First-principles data

With r2SCAN+rVV10, we obtain for the reaction O-AlMe2* + NH3 → O-AlMe(NH2)* + CH4 (co-reactant's ligand exchange; following O-H* + AlMe3 → O-AlMe2* + CH4; the grafted Al is bonded to one O and one OH of the surface) on α-cristobalite SiO2(101) with 4.9 single silanols per nm² (1.63 nm² cell) a Al-N distance at the transition state (a bond that the reaction forms) of 1.95 Å, a H-O distance at the transition state (a bond that the reaction forms) of 1.71 Å, a H-C distance at the transition state (a bond that the reaction forms) of 1.29 Å, a N-H distance at the transition state (a bond that the reaction breaks) of 1.05 Å, a O-H distance at the transition state (a bond that the reaction breaks) of 1.36 Å and a Al-C distance at the transition state (a bond that the reaction breaks) of 2.10 Å.